Simulation summary

* B2 MgTl in Pm-3m, cubic: PET-OMAD-S (machine-learned potential) (remark: without LO-TO splitting) highest zone-center phonon frequency 151 cm-1